Simulation summary

crystal, space group, functional, result
BaSn3Te4, Cmmm, r2SCAN meta-GGA, hole effective mass (harmonic mean over directions) 0.073 m_0
monoclinic ordered LaI₀.₅Br₂.₅, Cm, rVV10, computed band gap 2.44 eV